Computed values

At the r2SCAN level, Mn2NH (I-42d) shows a magnetic moment per atom of 0.00 μB/atom.
According to r2SCAN, Na3Li(CN2)2 (R-3) has a volume per atom of 13.6 Å3/atom.
According to r2SCAN, the (11-22) facet of Nb3AlO6 (P6_322) has a surface energy γ of 1.83 J/m2.
According to Boltzmann equation in r2SCAN, with Zn's mass set to 200.6, Ta2Zr3Hf2ZnO16 (P1) (temperature: 300, mass of: Zn, mass: 200.6) has a wave-like tunneling fraction of the lattice thermal conductivity at 300 K from the Boltzmann transport equation in r2SCAN with the mass of one element altered of 23.97 %, a four-phonon contribution to the total scattering rate of heat-carrying phonons at 300 K with one element's mass modified (BTE, r2SCAN) of 7.0 %, a κ-weighted median phonon MFP at 300 K with mass substitution on one element (Boltzmann transport, r2SCAN meta-GGA) of 10.1 nm, a r2SCAN phonon thermal conductivity in the a direction at 300 K from Boltzmann transport theory with one element's mass artificially altered of 2.34 W/m·K, a κ_l,b (300 K, BTE, r2SCAN, mass substitution on one element) of 2.95 W/m·K and a κ_L along c at 300 K (r2SCAN BTE, mass of one atomic species changed) of 3.20 W/m·K.
According to r2SCAN, ZrScN2 (P4/mmm) has a magnetic moment per atom of 0.00 μB/atom.
At the r2SCAN level, the (11-20) facet of calcium titanium oxide (CaTiO3) (R-3) shows a surface energy γ of 0.97 J/m2.
At the DD-r2SCANH with spin-orbit coupling level, BiCoZr (F-43m) shows a theoretical energy band gap of 1.34 eV.
According to the bands' velocities (r2SCAN, with PBEsol's spin-orbit correction), Th2Ca2N3 (R-3m) (spin-orbit: if heavy) has an unscreened plasma frequency (r2SCAN, spin-orbit corrected where applicable) of 3.44 eV.
At the Boltzmann equation in r2SCAN+U+rVV10 level, AlGaNiO4 (Imma) (temperature: 300) shows a mean relative phonon linewidth at 300 K (BTE, r2SCAN+U) of 0.69 % and a relative contribution of phonon coherences to the lattice thermal conductivity at 300 K (BTE, r2SCAN+U) of 0.99 %.
According to HSE06, MgThAsN (R-3m) (temperature: 300) has a κ_L,c (300 K, BTE, HSE06) of 4.98 W/m·K.
At the r2SCAN level, the (0001) facet of CrSi2-type tantalum digermanide shows an electron work function of 4.43 eV.
At the r2SCAN level, Re6Cu3LiTe3Se6S2 (R-3c) shows a G of 22 GPa and a Young modulus of 56 GPa.